The reaction O-InMe2* + H2O2 → O-InMe(OMe)* + H2O (oxidant's insertion; following O-H* + InMe3 → O-InMe2* + CH4; the grafted In is bonded to one O and one OH of the surface) on OH-terminated α-cristobalite SiO2(101) with 4.9 OH nm⁻² as single silanols (1.63 nm² cell) was studied in HSE06-D3(BJ)//r²SCAN+rVV10 with a CCSD(T) cluster correction (remark: not checked against measurements), where its energy change on reactant adsorption (adsorbed minus separated) equals -0.84 eV.